Calculated properties

* amorphous In-Ga-O with In:Ga = 1:5, Ga atom (bonded to 4 O; 3.84 Å from the defect) at an O vacancy holding one H (charge -1; as H on metal; the missing O was bonded to 3 Ga; nearest metals Ga at 1.8 Å, Ga at 1.8 Å, Ga at 2.0 Å, Ga at 3.3 Å and Ga at 3.6 Å): LAK on r²SCAN geometries (remark: such values missed their lab check; a learned potential made the glass; metals trap two of the electrons, and in HSE06 such forms are almost never as stable as charge +1) ⁷¹Ga C_Q -19.1 MHz
* amorphous SiO2 with 4.1 OH per nm², etch step (*O)3SiF + HCl(g) + NH3(g) → (*O)2SiClF + *OH + NH3(g) (HCl breaking the Si-O back bond, with NH3 as the proton's relay), at the Si that starts bonded to F at 1.58, O at 1.60, O at 1.61 and O at 1.63 Å, whose 1.63 Å bond breaks, 1.45 nm² cell: HSE06-D3(BJ)//r²SCAN+rVV10 (remark: r2SCAN+rVV10 missed its lab check on barriers; a higher saddle may lie on the way; one patch of a glass that a learned potential made; one site of one small amorphous model; the reference surface relaxed to a lower form; the saddle covers only a later part of the step; the surface is metastable, as it has a lower form) E(TS) − E(separated reactants) -0.14 eV
* SiH3CH3* → SiH2CH3* + H* on CoSi(100) (Co/Si-terminated) with 2.6 nm⁻² of preadsorbed acetylacetonate, 1.56 nm² cell, acac: acetylacetonate: rev-vdW-DF2 (remark: this method missed its lab check on clean surfaces' barriers; it binds differently on the clean surface; the clean surface's cell may differ in width; the top lies below the separated reactants or products) coverage-induced shift of the transition-state energy from its clean-surface value, both relative to the gas phase 0.76 eV
* gaseous InCl2(dmae), name: dichloro(2-dimethylaminoethoxo)indium: binary-encounter-Bethe (BEB) theory on G0W0 levels//ωB97X-D3(BJ) (remark: not checked against measurements) electron-impact ionization rate constant (Maxwellian EEDF, Te = 2 eV) 5.1e-16 m³/s, electron-impact ionization rate constant (Maxwellian EEDF, Te = 3 eV) 4.6e-15 m³/s, electron-impact ionization rate constant (Maxwellian EEDF, Te = 5 eV) 3.1e-14 m³/s, electron-impact ionization rate constant (Maxwellian EEDF, Te = 10 eV) 1.7e-13 m³/s
* Al vacancy in the near-interface region of SiO2 on polar-face Al0.25Ga0.75N, d = 3.9 Å from interface 2 into Al0.25Ga0.75N, (000-1) N-face of Al0.25Ga0.75N abutting SiO2, NN: 4 N: HISS (remark: one site in one model; not converged with the cell's size; an unsure charge correction; the same calculation in HSE06 missed its lab check) effective U for charge state -2 0.48 eV
* monoclinic zirconium oxide [P21/c, no. 14], Sr substituting for Zr, total magnetic moment 2 μB for q = +2 and 1 μB for q = +1, metastable configuration at q = +1: HISS + one-dimensional multiphonon theory with HSE06 coupling (remark: the same atoms are lower as another defect; the host also self-traps holes; from an extrapolated curve; such values missed their lab check badly, and real capture can be far faster) σp (direct multiphonon, 300 K, q = +1) 5.8e-17 cm²
* ordinary Si-N bond near the interface of Si3N4 with Si(001), 1.8 Å into the amorphous Si3N4 from interface 1, total charge 0, reaction: among the atoms of Si-N + H2, a step that breaks H-H and forms Si-H, Si-H and N-H: r²SCAN (remark: one path at one site in one model; a more direct path may be much lower; only H's modes are counted; not checked against measurements) ΔE_ZPE‡ (forward, H) -0.031 eV, ZPE correction to the forward barrier (D) -0.022 eV, change in reverse barrier height due to zero-point energy, H case -0.224 eV, zero-point energy correction to the reverse barrier for deuterium -0.158 eV, zero-point energy correction to the reaction energy, with hydrogen 0.193 eV, difference in zero-point energy between products and reactants, with deuterium 0.137 eV
* ZrSiO4 [I41/amd], interstitial C, in the lowest form on its migration path: r²SCAN (remark: a rival form or path lies close; not checked against measurements) relaxation volume for q = -2, EF at the VBM 11.4 Å³, defect relaxation volume in charge state -2 at EF = E_CBM 2.6 Å³
* Cl substituting for Si at the metastable form of the coincidence interface of Si-terminated NiSi2(111) with N-terminated TiN(111), interfacial solute density of one atom per 0.88 nm², 7:12 surface cells in coincidence at 10.9°, TiN side strained by -2.8% and -2.8%: r²SCAN (remark: not checked against measurements; an idealized interface, with no sites tried inside the TiN; the clean interface may be only metastable; the conductor would break within itself first; the fracture surfaces are metastable) fracture-surface segregation energy of a substitutional solute relative to bulk NiSi2, solute on the NiSi2 side (negative if bound) -4.99 eV
* amorphous In-Zn-O with In:Zn = 1:1, O atom (bonded to 3 In and 1 Zn; 2.80 Å from the defect) at interstitial H (charge +1; as a hydroxyl; nearest metals Zn at 2.3 Å, Zn at 2.3 Å, Zn at 2.6 Å, In at 2.6 Å and In at 2.8 Å): HSE06 on r²SCAN geometries (remark: such values missed their lab check; a learned potential made the glass) C_Q(¹⁷O) -3.63 MHz
* gaseous Pt(C2H4)(CO)3, name: tricarbonyl(ethylene)platinum: G0W0@ωB97X-D3(BJ)//ωB97X-D3(BJ) (remark: not checked against measurements) vertical ionization energy from occupied level 7 (counted from the HOMO, degenerate levels as one) 15.9 eV, vertical ionization energy from occupied level 8 (counted from the HOMO, degenerate levels as one) 16.6 eV, vertical ionization energy from occupied level 9 (counted from the HOMO, degenerate levels as one) 16.7 eV, vertical ionization energy from occupied level 10 (counted from the HOMO, degenerate levels as one) 19.0 eV, vertical ionization energy from occupied level 11 (counted from the HOMO, degenerate levels as one) 19.2 eV, vertical ionization energy from occupied level 12 (counted from the HOMO, degenerate levels as one) 20.0 eV
* an extra N atom in amorphous W36Si14N50, in one cell, at the most stable site, with nearby atoms Si 1.69, Si 1.74, W 2.15, W 2.30 Å away, without zero-point energy: RPBE on rescaled r²SCAN geometries (remark: not checked against measurements; the glass itself settled at a site, which makes this unsure; a learned potential made the glass) incorporation energy per atom at the most stable site (N2 gas reference) -0.67 eV
* bare Ru(0001), band of the scissor of CH2 bonded to C and two Ru (2 modes per cell) at the reacting site after the step Et* → CH2=CH2* + H* (earlier: Et is adsorbed alone), 1.0 nm² cell: r²SCAN+rVV10 (remark: such values missed their lab check in r2SCAN+rVV10; the product may have lower forms) harmonic wave number of the lowest-energy mode in the band 1417 cm^-1, highest harmonic frequency in the band 1434 cm^-1
* clean GaN(10-10), reaction GeH4(g) → GeH3* + H* (dissociative adsorption; GeH3 goes to the N atom and H to the Ga atom) at two top atoms that face each other across a trough (bare Ga and bare N), 1.32 nm² cell: HSE06-D3(BJ)//r²SCAN+rVV10 (remark: not checked against measurements) adsorption energy before reaction, E(adsorbed) − E(separated) -0.57 eV, reaction energy ΔE, separated reactants → product -1.51 eV, reaction energy ΔE, separated reactants → product, at the most favorable site found -1.97 eV
* polar orthorhombic hafnium dioxide [Pca21, no. 29], Al–Ta defect pair (Al_Hf–Ta_Hf), charge +1, spin 1/2, about C1 symmetry, nucleus: Hf with 7 O at 2.04 to 2.26 Å, 3.68 Å from the atom with the most spin: HSE06 (remark: the electron may be partly the host's own; the isotropic part lacks core polarization) isotropic hyperfine coupling constant of ¹⁷⁷Hf -5.41 MHz, ¹⁷⁷Hf dipolar HFC A_dip (A∥ = A_iso + 2A_dip) 0.17 MHz
* subsurface Cl interstitial at the Si-terminated NbSi2(10-12) surface, energetically most favourable site up to 2.15 Å into the slab, at 1.0 Cl atoms per square nanometre: rev-vdW-DF2 (remark: this method missed its lab check on pure metals; a host atom moved far off its site; metastable, as a structure with a displaced host atom lies over 1 eV lower) absorption energy E_abs of Cl referenced to HCl(g) − 1/2 H2(g) (negative when exothermic) 5.08 eV